First-principles data

[a fit to the RPA's screening (on r2SCAN's bands)] TiSiO4 [Cmc21]: inverse screening length μ = 1.41 Å⁻¹
[a fit to the RPA's screening (on r2SCAN's bands)] RbLaIn4I8 [P1]: inverse screening length μ = 1.13 Å⁻¹
[a fit to the RPA's screening (on r2SCAN's bands)] KCuAl2Te4 [I-4]: inverse screening length μ = 1.13 Å⁻¹
[a fit to the RPA's screening (on r2SCAN's bands)] SrPtH4 [P4/mmm]: inverse screening length μ = 1.19 Å⁻¹
[a fit to the RPA's screening (on r2SCAN's bands)] Ag2In4Se7 [C2]: inverse screening length μ = 1.17 Å⁻¹
[a fit to the RPA's screening (on r2SCAN's bands)] Be2AlF7 [R-3]: inverse screening length μ = 1.46 Å⁻¹
[a fit to the RPA's screening (on r2SCAN's bands)] MnAlSi [I4mm]: inverse screening length μ = 1.45 Å⁻¹
[a fit to the RPA's screening (on r2SCAN's bands)] Y2NF3 [P-4m2]: inverse screening length μ = 1.41 Å⁻¹
[a fit to the RPA's screening (on r2SCAN's bands)] MgBe2O3 [Imm2]: inverse screening length μ = 1.47 Å⁻¹
[a fit to the RPA's screening (on r2SCAN's bands)] SnV2O7 [Pa-3]: inverse screening length μ = 1.21 Å⁻¹
[a fit to the RPA's screening (on r2SCAN's bands)] C4H11NBr2 [Pnma]: inverse screening length μ = 1.24 Å⁻¹
[a fit to the RPA's screening (on r2SCAN's bands)] ZrNbO3N [P-1]: inverse screening length μ = 1.45 Å⁻¹
[a fit to the RPA's screening (on r2SCAN's bands)] NaMgCl3 [Pnma]: inverse screening length μ = 1.29 Å⁻¹
[a fit to the RPA's screening (on r2SCAN's bands)] B2AsP [I-42d]: inverse screening length μ = 1.39 Å⁻¹
[a fit to the RPA's screening (on r2SCAN's bands)] Ag2InAlSe4 [I-4]: inverse screening length μ = 1.19 Å⁻¹
[a fit to the RPA's screening (on r2SCAN's bands)] TiO(SeO3) [P212121]: inverse screening length μ = 1.34 Å⁻¹